When gaseous TaOBr2 (name: dibromooxotantalum) is calculated with ωB97X-D3(BJ), the Hirshfeld charge on the Ta atom is 0.62 e, the Hirshfeld charge on the O atom is -0.37 e, the Hirshfeld charge on each Br atom is -0.13 e, the Hirshfeld spin population on the Ta atom is 0.98, the Hirshfeld spin population on the O atom is -0.01 and the Hirshfeld spin population on each Br atom is 0.01.
When gaseous TaCl5(SMe2)⁺ (doublet, in loosely held pieces, cation of: pentachloro(dimethyl sulfide)tantalum) is calculated with ωB97X-D3(BJ) (remark: DFT may falsely share the charge between the ion's pieces), the Hirshfeld charge on the Ta atom is 0.63 e, the least positive Hirshfeld charge on one Cl atom is -0.13 e, the most positive Hirshfeld charge on one Cl atom is -0.03 e, the Hirshfeld spin population on the Ta atom is 0.01, the lowest Hirshfeld spin population on one Cl atom is 0.00 and the highest Hirshfeld spin population on one Cl atom is 0.20.
When gaseous TaCl5(PH3)⁻ (doublet, anion of: pentachloro(phosphine)tantalum) is calculated with ωB97X-D3(BJ), the Hirshfeld charge on the Ta atom is 0.33 e, the least positive Hirshfeld charge on one Cl atom is -0.34 e, the most positive Hirshfeld charge on one Cl atom is -0.25 e, the Hirshfeld charge on the phosphine ligand is 0.14 e, the Hirshfeld spin population on the Ta atom is 0.73 and the lowest Hirshfeld spin population on one Cl atom is 0.00.
When gaseous TaF4(NH2)⁻ (doublet, anion of: amidotetrafluorotantalum) is calculated with ωB97X-D3(BJ), the Hirshfeld charge on the Ta atom is 0.58 e, the least positive Hirshfeld charge on one F atom is -0.37 e, the most positive Hirshfeld charge on one F atom is -0.30 e, the Hirshfeld charge on the amido ligand is -0.22 e, the Hirshfeld spin population on the Ta atom is 0.80 and the lowest Hirshfeld spin population on one F atom is 0.01.
We ran ωB97X-D3(BJ) on gaseous TaOCl (name: chlorooxotantalum) (remark: a ground state's spin is unsure; lacks the spin-orbit correction) and found that its Hirshfeld charge on the Ta atom is 0.53 e, its Hirshfeld charge on the O atom is -0.37 e and its Hirshfeld charge on the Cl atom is -0.15 e.
We ran ωB97X-D3(BJ) on gaseous TaMeCl⁻ (triplet, anion of: chloro(methyl)tantalum) (remark: a ground state's spin is unsure) and found that its Hirshfeld charge on the Ta atom is -0.23 e, its Hirshfeld charge on the methyl ligand is -0.39 e, its Hirshfeld charge on the Cl atom is -0.38 e, its Hirshfeld spin population on the Ta atom is 1.95, its Hirshfeld spin population on the methyl ligand is 0.03 and its Hirshfeld spin population on the Cl atom is 0.02.